DFT results

Q: What does SevenNet-l3i5+D3(BJ) (machine-learned potential) give for Ag1 La1 O1 S1 (P3m1, no. 156)?
A: The lowest optical-branch frequency at the BZ center (negative for an imaginary mode) is 33.58 cm-1.

Task: estimate the TPSS result for Cs3MgBr5 (I4/mcm).
Answer: computed minimum vertical band gap 4.330 eV

Task: estimate the PBEsol result for Al1 O6 Ti1 Y2 (P4/mmm, no. 123).
Answer: volumetric mass density 5.427 g/cm^3, ⟨dNN⟩ 2.013 Å, unit cell dimension a 5.313 Å, c-axis lattice parameter 3.779 Å and mean bond length between the Y site and its 12 nearest neighbours 2.662 Å

Task: estimate the PET-OMat-S (machine-learned potential) result for ZnAg6Cl8 (Fm-3m).
Answer: B0 35 GPa

Task: estimate the PW91 result for Ti2InC (P63/mmc).
Answer: computed energy gap 0.0 eV
In experiments on it, the band gap is 0 eV (a metal, no gap).

Task: estimate the PBEsol result for Ba1 O6 Pb1 Zr2 (P4/mmm, no. 123).
Answer: unit cell dimension a 4.164 Å, c-axis lattice parameter 8.323 Å, volumetric mass density 7.168 g/cm^3, ⟨dNN⟩ 2.249 Å, minimum distance from Zr to its nearest neighbors 2.060 Å and longest Zr bond length in the first coordination shell 2.101 Å

Task: estimate the PBE+D3(BJ) result for gamma-InSe (R3m).
Answer: mean atomic volume 29 Å³ per atom

Task: estimate the HSE06@PBE result for Mg2 O3 Zn1 (P-3m1, no. 164) (ε_[1-100] = +0.8%, uniaxial).
Answer: computed energy gap 5.0 eV

Task: estimate the PBEsol result for Ge3Si (R3m) (-2.4% biaxial strain in the (11-20) plane).
Answer: mean atomic volume 21 Å³ per atom

Task: estimate the rev-vdW-DF2 result for Pb1 S1 Sn1 Te1 (Pmn2_1, no. 31).
Answer: computed minimum vertical band gap 0.667 eV

Task: estimate the PBEsol result for a two-dimensional structure of Ga3 S1 Se1 Te1.
Answer: computed energy gap 1.7 eV

Task: estimate the PBE result for Co3 Ni3 Pd2 (Pm, no. 6) (-1% biaxial strain parallel to (001)).
Answer: electronic density of states near the Fermi level (within about 0.2 eV) 1.274 states/eV per atom, spin polarization near the Fermi level -77.31 %, maximum site-projected spin moment 1.848 Bohr magnetons, E_strain 2.885 meV/atom and mean biaxial stress (tension positive) -3.700 GPa